Formula; Space group; Case; Functional; Remark; Result
triclinic Cu₃AgAl₃ intermetallic; P1, No. 1; -; PET-MAD-S 1.6 (machine-learned potential); -; "shear modulus (Hill average) 28.04 GPa; Young's modulus (Hill average) 77.33 GPa; highest zone-centre vibration of the computed cell 343.5 cm⁻¹; energy of mixing from Ag4Al3 and Cu4Al3 in the R3 structure 26.10 meV/atom; Poisson's ratio (Hill average) 0.379; longitudinal speed of sound in a polycrystal 4.703 km/s"
orthorhombic In₈PAs₇; Amm2, No. 38; point defect Fe_In (site 3 of 5), 1 out of 16; DFT (r2SCAN); -; "net spin moment of the cell 5 μB; largest spin moment on one atom 3.612 μB"
beta-RbCrCl₃(100) slab; -; slab thickness = 12.0 Å; hybrid DFT (HSE06); not the ground state; ionization energy 5.09 eV
B5P2AsSb2; R3m; -; MACE-MPA-0 (machine-learned potential); -; bulk modulus 140 GPa
tetragonal ZrSnSe₄ (zirconium tin selenide); I-4, No. 82; point defect Sb_Sn, 1 out of 5; DFT (PBEsol); -; substitution energy 1.06 eV
D019 trinickel aluminide(10-10) slab; -; slab thickness = 8.7 Å; hybrid DFT (HSE06); doubtful; work function 4.46 eV
rhombohedral MgHg₂ZnS₄ (magnesium mercury zinc sulfide); R3m, No. 160; -; DFT (PBEsol); -; "computed widest gap near the Fermi level 0.535 eV; computed gap between filled and empty levels 0.535 eV"
orthorhombic Ti₂RuFe₂IrZnGa; I2₁2₁2₁, No. 24; -; DFT (r2SCAN); doubtful: it includes the strain energy of another functional's geometry; energy of mixing from Ti2RuFe2IrGa2 and Ti2RuFe2IrZn2 in the P-4m2 structure 4.665 meV/atom